Computed values

Q: What does r2SCAN meta-GGA give for Ba₂HfS₂Se₂ (No. 139) (+1.2% biaxial strain in the (001) plane)?
A: The lowest zone-centre optic mode frequency (negative when imaginary) is 57.32 cm⁻¹.

Q: What does GFN1-xTB (tight binding) give for the nickel silicide Ni₃Si (No. 221) (+6.75% shear strain between [110] and [001])?
A: The lowest zone-centre optic mode frequency (negative when imaginary) is -89.37 cm⁻¹.